First-principles data

PBEsol predicts that BaTaRhO6 [P312] has a bulk modulus B of 95 GPa.

MACE-MPA-0 (machine-learned potential) gives cubic Ba2IrZnO6 [Fm-3m, No. 225] a bulk modulus B of 114 GPa.

HSE12s gives hexagonal RhGa$_2$Al$_6$ intermetallic [P-62m] a bulk modulus B of 92 GPa.

PET-MAD-S 1.6 (machine-learned potential) gives Sr2CdPBi [P4/mmm] a bulk modulus B of 36 GPa.

r²SCAN gives rhombohedral CuPdSn$_6$ intermetallic [R-3] (keeping the CuAuSn$_6$ lattice) a bulk modulus B of 58 GPa.

PET-OMat-S (machine-learned potential) gives SrZrSeO6 [P312] a bulk modulus B of 90 GPa.

r²SCAN gives BeNa2GeO4 [I-4] a bulk modulus B of 91 GPa.

PET-OMAD-S (machine-learned potential) gives tetragonal YAg$_2$Ga$_2$ intermetallic [I4/mmm] a bulk modulus B of 91 GPa.

PBEsol gives Ta4TiV3Fe4 [P2/m] a bulk modulus B of 237 GPa.

PBEsol predicts that cubic Y$_4$NO$_3$ [Pm-3m] has a bulk modulus B of 169 GPa.

EAM (force field) gives orthorhombic Fe$_4$Co$_2$PdNi intermetallic [Amm2] (remark: doubtful: it relaxed to a cell whose proportions differ from the given one's by over 8%) a bulk modulus B of 173 GPa.

r²SCAN predicts that tetragonal Pd$_4$Ag$_2$ZnHg intermetallic [P4/mmm] has a bulk modulus B of 138 GPa.

PET-OMAD-S (machine-learned potential) predicts that orthorhombic zirconium vanadium palladium silicide (ZrVPd$_2$Si$_4$) [Pmmm] has a bulk modulus B of 161 GPa.

PBEsol gives tetragonal Zr$_4$CoNi intermetallic [I422] a bulk modulus B of 131 GPa.

PET-OMAD-S (machine-learned potential) predicts that hexagonal lanthanum zinc germanide (LaZnGe) [P6$_3$/mmc] has a bulk modulus B of 72 GPa.

PET-OMat-S (machine-learned potential) predicts that rhombohedral MnFe$_3$ intermetallic [R-3m] has a bulk modulus B of 170 GPa.

SevenNet-0 (machine-learned potential) predicts that monoclinic Co$_2$Ni intermetallic [C2/m] has a bulk modulus B of 158 GPa.

MACE-MPA-0 (machine-learned potential) predicts that Pt2Pd2Fe5 [C2/m] has a bulk modulus B of 172 GPa.

MACE-MPA-0 (machine-learned potential) predicts that trigonal Mg$_2$Cd$_2$SeTe$_3$ [P3m1] has a bulk modulus B of 35 GPa.

PET-MAD-S 1.6 (machine-learned potential) predicts that trigonal Pb$_5$C$_3$Ge$_2$ [P3m1] has a bulk modulus B of 57 GPa.

PBEsol predicts that trigonal silver iridium sulfide (AgIrS$_2$) [P-3m1] has a bulk modulus B of 119 GPa.

PET-OMat-S (machine-learned potential) predicts that tetragonal VPd intermetallic [P4/mmm] has a bulk modulus B of 183 GPa.

MACE-MPA-0 (machine-learned potential) predicts that orthorhombic scandium tin germanide (Sc$_4$Sn$_3$Ge) [Pmm2] has a bulk modulus B of 73 GPa.

HSE06 gives hexagonal iridium germanide (IrGe) [P6$_3$/mmc] a bulk modulus B of 213 GPa.